Computed values

Li2MgGeSe2S2 in C2
functional: GAM
remark: doubtful
hole eff. mass (directional harmonic avg.): 0.758 m_e

Ca2H2O2ClBr in P3m1
functional: OFR2
hole eff. mass (directional harmonic avg.): 1.100 m_e

Ba2CdTe2F2 in P-4m2
functional: PBE0
calculated minimum vertical band gap: 3.247 eV
shear modulus (VRH average): 20.51 GPa
Hill-averaged Young's modulus: 52.70 GPa
C11: 79.42 GPa
C12: 20.30 GPa
C13: 31.15 GPa

Sr3As2 in P-3m1
functional: vdW-DF3-opt2
C13: 29.43 GPa
C33: 31.97 GPa
C44: 28.65 GPa
Poisson's ratio (Hill): 0.293
polycrystalline longitudinal sound velocity: 3.666 km/s
transverse wave speed cT in a polycrystalline solid: 1.983 km/s